Simulation summary

When Ta2Sn (space group #194) is calculated with HSE06 hybrid DFT, the theoretical energy gap is 0.00 eV.